First-principles data

crystal	case	functional	remark	mean bond length of OH bound to 3 cations (at the face with the higher vacuum level) [Å]	mean Bader charge of OH bound to 3 cations (at the face with the higher vacuum level) [e]	mean Bader charge of H2O bound to no cations (at the face with the higher vacuum level) [e]
a free-standing (110) film of 8 cation layers cut from cubic (Fm-3m) ZrO2	with 3 H2O taken up on each face per 36 Å² cell	r²SCAN+rVV10	not checked against measurements; the film left that phase as it relaxed, and what it became depends on the search; some molecules are loosely bound and turn easily; sensitive to the arrangement of H	2.27	-0.71	0.01